Calculated properties

- La2Mo2C3 (C2/m, no. 12): LDA N(E) within ~0.2 eV of EF 0.400 states/eV per atom
- SrCuTeO6 (P-31m, no. 162): BEEF-vdW N(E) within ~0.4 eV of EF 0.396 states/eV per atom, DOS spin polarization near EF 22.97 %, max. atomic spin moment ms 0.131 μB, relative energy vs. P312 ordering 227.6 meV per atom
- PtCo2PdNi4 (Pmmm), -1% uniaxial strain along [100]: MS-PBEl (remark: doubtful: the cells may be in different spin or electronic states, so their differences needn't come from the stated change) net magnetization 0.94 μB per atom
- Ag3SO4F (P-43m, no. 215): PBEsol+D3(BJ) theoretical band gap Eg 0.65 eV
- PdLi8 (I4/mmm): r2SCAN volume 17.4 A^3/atom
- dicobalt boride (I4/mcm, no. 140), magnetic ordering: ferromagnetic: r2SCAN net magnetization 0.89 μB per atom; vs experimental value: Co2B (Al2Cu type, I4/mcm): saturation moment per atom = 0.507 μB (bulk magnetic measurements)
- tin disulfide (P2_1/c, no. 14): PBEsol volume 27.7 A^3/atom
- SrGaTaO5 (C2/c, no. 15), under uniaxial strain of +0.75% in the [010] direction: HSE06 maximum first-shell bond length around gallium 1.848 Å, mean transverse normal strain -0.224 %
- Hf2Zr2TiO10 (R3m): r2SCAN harmonic mean of the directional hole effective masses 0.830 m₀
- Ga6N4PAs (P3m1): N12 volume 14.1 A^3/atom
- AgCuF3 (Pm-3m): LDA (VWN) N(E) within ~0.2 eV of EF 0.325 states/eV per atom
- Co3Cu2AgIn2 (R3m, no. 160): PET-OMat-S (machine-learned potential) volume 14.3 A^3/atom
- NiAg2Sn4 (C2/m): r2SCAN+rVV10 formation energy from the elements -0.02 eV per atom
- HfTiNi2Si2 (R3m): PBEsol elastic tensor component C33 300.8 GPa, elastic tensor component C44 93.82 GPa, Poisson's ratio νH in the Hill approximation 0.259, longitudinal sound velocity vl (polycrystalline) 6.311 km s⁻¹, transverse wave speed cT in a polycrystalline solid 3.598 km s⁻¹, elastic Debye temperature θD 484.8 K
- NbMoWPt2Si6 (P1, no. 1): r2SCAN+SOC theoretical band gap Eg 0.00 eV
- TiPt2S3Se3 (P3m1, no. 156), -0.8% biaxial strain parallel to (0001): HSE06+D3 εzz (z normal to the (0001) plane) 1.035 %